Q: What does DFT (r2SCAN) give for the uranium dibismuthide (100) surface (P4/nmm) (slab thickness = 4.4 Å) (remark: not the ground state)?
A: The workfunction is 4.6 eV.

Q: What does DFT (r2SCAN) give for the PuRu2Si2 (100) surface (I4/mmm) (slab thickness = 4.1 Å)?
A: The workfunction is 4.4 eV.

Q: What does r2SCAN+rVV10 give for the BaZnIn3 (100) surface (I4mm) (slab thickness = 9.4 Å)?
A: The workfunction is 3.7 eV.

Q: What does WC give for the Pd2AsTe (11-20) surface (P-6m2) (slab thickness = 6.0 Å)?
A: The workfunction is 4.8 eV.

Task: estimate the DFT (PBEsol) result for the (001) surface of Sc2Mo2C3 (C2/m) (15.5 Å film).
Answer: workfunction 4.0 eV

Task: estimate the DFT (r2SCAN) result for the (010) surface of La2CoAg (P21/m) (4.5 Å film).
Answer: workfunction 2.6 eV

Q: What does mBEEF give for the RhBi2 (001) surface (P21/c) (slab thickness = 6.2 Å)?
A: The workfunction is 4.0 eV.

Task: estimate the DFT (PBEsol) result for a freestanding sheet of Ti2MnTe6.
Answer: workfunction 4.7 eV

Q: What does DFT (PBEsol) give for a (001) film of Fe5Co6Al (about 12 Å thick ({110} on the underlying cubic axes), with Cu for the outermost Co)?
A: The workfunction is 5.0 eV.

Task: estimate the DFT (r2SCAN) result for the AgCu9 (110) surface (Pmmm) (slab thickness = 4.2 Å).
Answer: workfunction 4.8 eV

Q: What does DFT (LDA) give for the IrCo3Ni2 (11-20) surface (P3m1) (slab thickness = 3.8 Å)?
A: The workfunction is 4.7 eV.

Task: estimate the DFT (r2SCAN) result for the Rh2NiGa3 (101) surface (P4/mmm) (slab thickness = 11.3 Å).
Answer: workfunction 4.1 eV

Q: What does DFT (r2SCAN) give for the FrCuF3 (100) surface (I4/mcm) (slab thickness = 6.6 Å) (remark: doubtful)?
A: The workfunction is 5.6 eV.

Task: estimate the optB88-vdW result for the La3Au2Si4 (010) surface (C2/m) (slab thickness = 4.2 Å).
Answer: workfunction 3.4 eV

Q: What does DFT (r2SCAN) give for a thin film exposing the (10-10) face of TaCrAlC (thickness t ≈ 8 Å (ordered-cell indices), Ti substitution at the outermost Al sites) (remark: doubtful)?
A: The workfunction is 4.0 eV.

Task: estimate the BEEF-vdW result for the (11-20) surface of Ca3La2 (R-3m) (5.6 Å film).
Answer: workfunction 3.0 eV

Task: estimate the DFT (PBEsol) result for the TaAu5 (10-10) surface (P-62m) (slab thickness = 17.1 Å).
Answer: workfunction 5.3 eV

Q: What does DFT (r2SCAN) give for the (111) facet of caesium hexachloroosmate(IV) (Fm-3m) (slab thickness = 11.7 Å)?
A: The workfunction is 4.9 eV.

Task: estimate the rev-vdW-DF2 result for the (110) surface of TiNbWAl (P4mm) (9.2 Å film).
Answer: workfunction 4.9 eV

Q: What does DFT (r2SCAN) give for the Pt5Ni4 (001) surface (C2/m) (slab thickness = 7.6 Å)?
A: The workfunction is 4.8 eV.

Q: What does HSE12s give for the MnCu3Al6 (11-20) surface (P3m1) (slab thickness = 8.2 Å)?
A: The workfunction is 4.4 eV.

Task: estimate the DFT (PBEsol) result for the (010) surface of Ca3Ni2Ga4 (C2/m) (4.3 Å film).
Answer: workfunction 3.0 eV

Q: What does SG4 give for the PdPb2 (100) surface (I4/mcm) (slab thickness = 17.2 Å)?
A: The workfunction is 3.7 eV.

Q: What does DFT (PBEsol) give for the Ti2NbCo3 (001) surface (Imma) (slab thickness = 5.9 Å)?
A: The workfunction is 4.2 eV.

Q: What does DFT (r2SCAN) give for the MnFe3Ni2 (001) surface (C2/m) (slab thickness = 10.4 Å) (remark: doubtful)?
A: The workfunction is 4.6 eV.

Task: estimate the HISS result for a thin film exposing the (100) face of LaAg2Zn2 (thickness t ≈ 8 Å (ordered-cell indices), Au substitution at the outermost Ag sites).
Answer: workfunction 3.6 eV

Task: estimate the HSEsol result for the WTi2VC4 (010) surface (C2/m) (slab thickness = 6.0 Å).
Answer: workfunction 4.2 eV

Q: What does hybrid DFT (HSE06) give for the (100) surface of Pt4Ag5 (I4/mmm) (8.5 Å film) (remark: doubtful)?
A: The workfunction is 4.6 eV.

Task: estimate the HISS result for the La3Zn2 (101) surface (I4/mmm) (slab thickness = 3.7 Å).
Answer: workfunction 2.8 eV

Task: estimate the DFT (r2SCAN) result for a thin film exposing the (110) face of Nb8Pt (approximately 14 Å thick).
Answer: workfunction 4.6 eV

Task: estimate the hybrid DFT (HSE06) result for the (110) surface of Y5GaAl4 (P4/mmm) (10.1 Å film).
Answer: workfunction 3.3 eV

Q: What does MS-PBEl give for the Li2CdSb (110) surface (Fm-3m) (slab thickness = 7.1 Å)?
A: The workfunction is 3.8 eV.